Calculated properties

Formula & Space group & Case & Method & Remark & Result \\
\hline
monoclinic ZrO$_{2}$ & #14 & carbon–hydrogen complex (C$_{O}$–H$_{i}$), charge +3, at a 3-fold site of O, C1 symmetry, local vibrational mode: the 4th highest of 5, mainly a stretch of O-C & r2SCAN meta-GGA & - & kinetic energy distribution (KED) fraction for the C atom in the defect 0.60; mode kinetic energy fraction on O at 1.44 Å from the defect's C 0.34; mode kinetic energy fraction on O at 1.46 Å from the defect's C 0.02 \\
wurtzite Al0.83Sc0.17N with Y on 2.08% of the cation sites & - & stress-free, one quasi-random Al39Sc8YN48 cell & DFT-LDA & - & piezoelectrically stiffened longitudinal sound velocity along the c axis 9.44 km s⁻¹ \\
wurtzite GaN & #186 & nitrogen antisite on the gallium site (N$_{Ga}$), charge +1, spin 1/2, about C3v symmetry, nucleus: Ga with 4 N at 1.87 to 1.96 Å, 3.51 Å from the atom with the most spin, mean of 3 alike & PBEsol on HSE06 geometries & the isotropic part lacks core polarization & A$_{iso}$(⁶⁹Ga) -20.5 MHz; b(⁶⁹Ga) (axial hf term, A∥ = a + 2b) -1.32 MHz \\
the reaction Ta(CH3)3Cl2* → Ta(CH3)3Cl* + Cl* on Si-terminated TaSi2(10-12) & - & - & rev-vdW-DF2 & - & d$_{TS}$(Ta-Cl), breaking bond 3.19 Å; rigid-slab imaginary frequency at the first-order saddle point, given as a positive number 119 1/cm; net Bader charge on the adsorbate in the activated complex -1.16 e; ZPVE correction to the forward barrier height -0.02 eV \\
clean Si(001)-2×1, with its top two layers of Ge & - & reaction PH3(g) → PH2* + H* (dissociative adsorption) at the two atoms of one dimer (bare Ge and bare Ge), 2.36 nm² cell & r2SCAN+rVV10 & not checked against measurements & pre-reaction adsorption energy, negative when bound -1.07 eV; overall reaction energy, from the separated reactants to the product -1.55 eV \\
atomic N adsorbed on bare CoSi2(111), ending in a Si-Co-Si trilayer & - & coverage 0.91 per nm² & RPBE & a bond of the surface opens & shortest bond length between an N atom of the adsorbate and an Si atom of the surface 1.81 Å \\
single Ag atom on freestanding single-vacancy (SV) graphene, one C atom removed & - & - & r2SCAN+rVV10 & not checked against measurements & barrier to cross the sheet from its landing position 2.91 eV; energy barrier for passing through the monolayer from its lowest-energy site 2.94 eV \\
amorphous In-Zn-O with In:Zn = 5:1 & - & In atom (bonded to 5 O and 1 H; to 6 O without the defect; 1.87 Å from the defect) at an O vacancy holding two H (charge 0; as two H on metals; the missing O was bonded to 4 In and 1 Zn; nearest metals Zn at 1.7 Å, In at 2.4 Å, In at 2.6 Å, In at 2.7 Å and In at 2.7 Å) & HSE06 on r2SCAN geometries & such values missed their lab check, which had only other elements; a learned potential made the glass & C_Q(¹¹⁵In) 272 MHz \\